Calculated properties

SiMe3(NHSiMe3) adsorbed on a free monolayer of WSe2, molecular adsorption, coverage 0.66 nm⁻²
functional: r2SCAN+rVV10
E_def(surface): 0.00 eV
adsorbate deformation energy: 0.04 eV
interaction energy between the distorted adsorbate and distorted surface: -0.57 eV
Ec^nl contribution to E_ads: -0.46 eV

O2 adsorbed on hydroxylated tetragonal SrTiO3(001), SrO-terminated, with 3.3 OH bridging two Sr and 3.3 lattice OH per nm², molecular adsorption, coverage 0.83 nm⁻²
functional: r2SCAN+rVV10
remark: the real surface's reconstruction is left out; the surface is metastable, as it has a lower form
E_def(surface): 0.00 eV
adsorbate deformation energy: 0.00 eV
interaction energy between the distorted adsorbate and distorted surface: -0.21 eV
Ec^nl contribution to E_ads: -0.11 eV
ΔZPE of adsorption: 0.01 eV
ω_max of the adsorbate (harmonic): 1609 cm^-1

SiH2(NEt2)2 adsorbed on bare Cu2O(111), coverage 0.81 per nm², intact
functional: r2SCAN+rVV10
remark: at best metastable, as a reacted form is lower in r2SCAN+rVV10
E_def(surface): 1.05 eV
adsorbate deformation energy: 2.15 eV
interaction energy between the distorted adsorbate and distorted surface: -5.10 eV
Ec^nl contribution to E_ads: -0.86 eV

SiMe3Cl adsorbed on Cu(100), with half a layer of Cl in fourfold hollows (c(2×2)), molecular adsorption, coverage 0.99 nm⁻²
functional: r2SCAN+rVV10
E_def(surface): 0.00 eV
adsorbate deformation energy: 0.00 eV
interaction energy between the distorted adsorbate and distorted surface: -0.36 eV
Ec^nl contribution to E_ads: -0.30 eV

SiH3(NiPr2) on a fluorinated bixbyite In2O3(111) slab with 3.4 F in bridging sites per nm², molecular adsorption, coverage 0.56 nm⁻²
functional: r2SCAN+rVV10
remark: at best metastable, as a reacted form is lower in r2SCAN+rVV10; a bond of the surface opens
E_def(surface): 0.47 eV
adsorbate deformation energy: 0.65 eV
interaction energy between the distorted adsorbate and distorted surface: -2.26 eV
Ec^nl contribution to E_ads: -0.63 eV

atomic O adsorbed on bare diamond(100), with symmetric dimers (2×1), coverage 0.99 per nm²
functional: r2SCAN+rVV10
E_def(surface): 0.09 eV

SiMe3Cl adsorbed on bare WC(0001), ending in W, molecular adsorption, coverage 1.14 nm⁻²
functional: r2SCAN+rVV10
remark: at best metastable, as a reacted form is lower in r2SCAN+rVV10
E_def(surface): 0.04 eV
adsorbate deformation energy: 0.06 eV
interaction energy between the distorted adsorbate and distorted surface: -0.84 eV
Ec^nl contribution to E_ads: -0.47 eV

HNMe2 adsorbed on GaN(0001), with H on three in four of the top Ga atoms, molecular adsorption, coverage 0.95 nm⁻²
functional: r2SCAN+rVV10
remark: the slab has an unscreened polarization field; a bond of the surface opens
E_def(surface): 0.58 eV
adsorbate deformation energy: 0.08 eV
interaction energy between the distorted adsorbate and distorted surface: -2.50 eV
Ec^nl contribution to E_ads: -0.35 eV

ruthenocene on clean W(110), molecular adsorption, coverage 0.88 nm⁻²
functional: r2SCAN+rVV10
remark: partly dissociated, with a bond stretched by over 18%
E_def(surface): 0.38 eV
adsorbate deformation energy: 8.16 eV
interaction energy between the distorted adsorbate and distorted surface: -12.65 eV

NH2 on the fully Si–F terminated Si(111) surface, molecular adsorption, coverage 0.87 nm⁻²
functional: r2SCAN+rVV10
remark: an idealized termination
E_def(surface): 1.53 eV
adsorbate deformation energy: 0.02 eV
interaction energy between the distorted adsorbate and distorted surface: -3.42 eV
Ec^nl contribution to E_ads: -0.15 eV
ΔZPE of adsorption: 0.21 eV
ω_max of the adsorbate (harmonic): 3470 cm^-1

enol-form hfacH on a clean Al(111) surface, molecular adsorption, coverage 0.91 nm⁻²
functional: r2SCAN+rVV10
E_def(surface): 0.27 eV
adsorbate deformation energy: 3.36 eV
interaction energy between the distorted adsorbate and distorted surface: -5.43 eV
Ec^nl contribution to E_ads: -0.48 eV

iPrOH adsorbed on fluorinated rutile SnO2(110), with 4.7 terminal F and 4.7 bridging F per nm², molecular adsorption, coverage 0.78 nm⁻²
functional: r2SCAN+rVV10
E_def(surface): 0.96 eV
adsorbate deformation energy: 0.13 eV
interaction energy between the distorted adsorbate and distorted surface: -2.12 eV
Ec^nl contribution to E_ads: -0.35 eV